DFT results

dehydrated amorphous SiO₂ with strained, exposed Si sites and 1.4 free OH/nm², Si atom (in HI2Si; bonded to H and 2 I, and to O of the surface) of reacted SiH2I2 (split into HI2Si (on O) and H (on Si)), coverage 0.69 per nm² by PBEsol ΔSCF on r2SCAN+rVV10 geometries (remark: not checked against measurements; one small patch, and a learned potential made the glass; the surface is metastable, as it has a lower form; other products may be lower) => core-level Si 2p3/2 binding-energy shift (relative to Si bonded to 2 H and 2 I in gaseous SiH2I2) -0.18 eV
bare (0001) surface of α-Al₂O₃, Si atom (in C2H6FSi; bonded to F and 2 C, and to O of the surface) of reacted SiMe3F (split into C2H6FSi (on Al and O) and CH3 (on Al)), coverage 0.73 per nm² by PBEsol ΔSCF on r2SCAN+rVV10 geometries (remark: not checked against measurements; other products may be lower) => core-level Si 2p3/2 binding-energy shift (relative to Si bonded to F and 3 C in gaseous SiMe3F) 0.53 eV
Ru(0001), with a quarter layer of O in hcp hollows (2×2), Si atom (bonded to 3 C and Cl) of intact adsorbed SiMe3Cl, coverage 0.99 per nm² by RPBE ΔSCF on r2SCAN+rVV10 geometries (remark: not checked against measurements; at best metastable, as a reacted form is lower) => core-level Si 2p3/2 binding-energy shift (relative to Si bonded to 3 C and Cl in gaseous SiMe3Cl, after adding the adsorbate-free surface's work function) -0.62 eV